Calculations on Ga solute at the Σ17 (530)[001] symmetrical tilt GB in bcc Mo (solute coverage of one atom per 0.87 nm²) with DFT (PBEsol) (remark: the same calculation in r2SCAN missed its lab check) yield a segregation energy from a substitutional site in bulk Mo (negative if bound) (most stable site) of -0.35 eV.